Simulation summary

At the r2SCAN level, a neutral interstitial Li atom (Li$_{i}$) in Cd$_4$HgS$_6$Zn [P3m1, No. 156] (pure-element reservoirs, 36-atom supercell) shows a formation energy of -0.5 eV.
At the rVV10 level, a neutral vacant Sb site (VSb) (site 1 of 4) in Ge$_2$SSb$_4$Te$_7$ [Cm, No. 8] (pure-element reservoirs, 42-atom supercell) shows a formation energy of 1.2 eV.
According to SCAN, a neutral Te vacancy (site 2 of 2) in Bi3Te2Se [P-3m1] (36-atom cell, from the pure elements) (remark: doubtful: it includes the strain energy of another functional's geometry) has a formation energy of 1.6 eV.
According to r2SCAN+rVV10, a neutral vacant Pt site (VPt) in GaNiPt$_2$ [P4/mmm, No. 123] (pure-element reservoirs, 32-atom supercell) has a formation energy of 1.7 eV.
At the PET-MAD-S 1.6 (machine-learned potential) level, a neutral Li-on-Rh antisite defect (LiRh) in Heusler Ga$_2$LiRh (pure-element reservoirs, 64-atom supercell) shows a formation energy of 1.4 eV.
At the PET-OMAD-S (machine-learned potential) level, a neutral Sb vacancy (site 2 of 3) in Ba2Sn2Sb3 [P-1] (28-atom cell, from the pure elements) shows a formation energy of 0.3 eV.
According to PBEsol, a neutral Ag-on-Cu antisite (site 2 of 3) in AgCu7 [Cmmm] (32-atom cell, Cu-rich) has a formation energy of 0.0 eV.
According to r2SCAN+D3(BJ), a neutral vacant Li site (VLi) in GaLiO$_4$Zn$_2$ [I$\bar{4}$2m, No. 121] (pure-element reservoirs, 32-atom supercell) has a formation energy of 5.5 eV.
At the r2SCAN+D3(BJ)-ATM level, a neutral vacant Zn site (VZn) (5-fold site) in La$_3$ScZn$_4$ [P4/mmm, No. 123] (pure-element reservoirs, 32-atom supercell) shows a formation energy of 1.3 eV.
At the r2SCAN level, a neutral Sn vacancy (site 1 of 2) in CuGaSn3O8 [Cm] (26-atom cell, from the pure elements) shows a formation energy of 5.5 eV.
According to PBEsol, a neutral vacant O site (VO) (next to 2 Hf and 1 Ti) in HfO$_8$SiTi$_2$ [P2/m, No. 10] (pure-element reservoirs, 48-atom supercell) (remark: doubtful) has a formation energy of 5.9 eV.
According to SevenNet-0 (machine-learned potential), a neutral vacant I site (VI) (14-fold site) in I$_5$InPb$_2$ [Fmmm, No. 69] (pure-element reservoirs, 32-atom supercell) has a formation energy of 0.5 eV.
At the HSE06 level, a neutral vacant Ge site (VGe) (9-fold site) in GeTaTi [P31m, No. 157] (pure-element reservoirs, 27-atom supercell) (remark: doubtful: it includes the strain energy of another functional's geometry) shows a formation energy of 3.1 eV.
At the r2SCAN+D3(BJ) level, a neutral interstitial C atom (C$_{i}$) in O$_3$RuTi [R$\bar{3}$, No. 148] (pure-element reservoirs, 40-atom supercell) (remark: doubtful: the cell isn't fully relaxed) shows a formation energy of 4.0 eV.
According to PBEsol, a neutral vacant Mg site (VMg) in HgMgSeTe [Pmm2, No. 25] (pure-element reservoirs, 32-atom supercell) (remark: doubtful) has a formation energy of 3.5 eV.
According to vdW-DF, a neutral Ag interstitial in AuAgF6 [P312] (24-atom cell, from the pure elements) (remark: doubtful: it includes the strain energy of another functional's geometry) has a formation energy of -1.0 eV.
According to r2SCAN, a neutral interstitial C atom (C$_{i}$) in Nb$_{11}$W$_5$ [Pm$\bar{3}$m, No. 221] (32-atom supercell, W-rich conditions) has a formation energy of -0.6 eV.
According to r2SCAN+rVV10, a neutral vacant Ba site (VBa) in Ba$_2$Ge$_3$Mg$_6$ [P31m, No. 157] (pure-element reservoirs, 33-atom supercell) has a formation energy of 3.2 eV.
At the rMS-RPBEl level, a neutral Fe-on-Cr antisite in Ta2CrFe3 [R-3m] (24-atom cell, from the pure elements) (remark: doubtful: it includes the strain energy of another functional's geometry) shows a formation energy of -0.6 eV.
According to r2SCAN+SOC, a neutral N interstitial in YIrAsO [P4/nmm] (32-atom cell, from the pure elements) (remark: doubtful: it includes the strain energy of another functional's geometry) has a formation energy of 1.5 eV.
According to TM, a neutral vacant Si site (VSi) (next to 1 Ge, 4 Si, 1 Ta and 4 W) in GeSi$_3$TaW [P4mm, No. 99] (pure-element reservoirs, 24-atom supercell) (remark: doubtful: it includes the strain energy of another functional's geometry) has a formation energy of 3.7 eV.
At the r2SCAN+D3(BJ)-ATM+SOC level, a neutral La vacancy in La2TeH4 [R-3m] (49-atom cell, from the pure elements) (remark: doubtful: it includes the strain energy of another functional's geometry) shows a formation energy of 9.2 eV.
At the PBEsol level, a neutral vacant Rh site (VRh) (next to 3 Ga and 5 Sc) in GaRh$_3$Sc$_2$ [P$\bar{3}$m1, No. 164] (pure-element reservoirs, 36-atom supercell) shows a formation energy of 1.9 eV.
According to r2SCAN, a neutral vacant Mg site (VMg) in Cu$_2$MgO$_4$ [Imma, No. 74] (pure-element reservoirs, 28-atom supercell) has a formation energy of 8.2 eV.
At the PBEsol level, a neutral vacant Cu site (VCu) in BaBiCuTe$_3$ [P$\bar{1}$, No. 2] (pure-element reservoirs, 36-atom supercell) shows a formation energy of 0.3 eV.
According to r2SCAN+D3(BJ)-ATM, a neutral vacant F site (VF) (site 1 of 2) in F$_3$N$_2$OSr$_6$ [C2/m, No. 12] (pure-element reservoirs, 36-atom supercell) (remark: doubtful: it includes the strain energy of another functional's geometry) has a formation energy of 5.8 eV.
At the SOGGA level, a neutral vacant Ta site (VTa) in Ca$_3$N$_8$Ta$_3$Zr [R$\bar{3}$m, No. 166] (pure-element reservoirs, 30-atom supercell) (remark: doubtful: it includes the strain energy of another functional's geometry) shows a formation energy of 9.9 eV.
According to HSE06, a neutral vacant Ir site (VIr) in AlCoIrMn [F$\bar{4}$3m, No. 216] (pure-element reservoirs, 32-atom supercell) (remark: doubtful: it includes the strain energy of another functional's geometry) has a formation energy of 2.3 eV.
According to PET-MAD-S 1.6 (machine-learned potential), a neutral vacant Ga site (VGa) in GaIn$_2$Mg$_7$ [P3m1, No. 156] (pure-element reservoirs, 70-atom supercell) has a formation energy of 1.4 eV.
According to PBEsol, a neutral Ir vacancy (site 2 of 2) in WTiIr2O8 [Cmm2] (24-atom cell, from the pure elements) has a formation energy of 0.5 eV.
At the PET-MAD-S 1.6 (machine-learned potential) level, a neutral Pt vacancy in LaRhPtAl2 [P4/nmm] (30-atom cell, from the pure elements) shows a formation energy of 3.1 eV.
According to MACE-MPA-0 (machine-learned potential), a neutral vacant Hf site (VHf) in Co$_4$HfSc [F$\bar{4}$3m, No. 216] (pure-element reservoirs, 24-atom supercell) has a formation energy of 2.3 eV.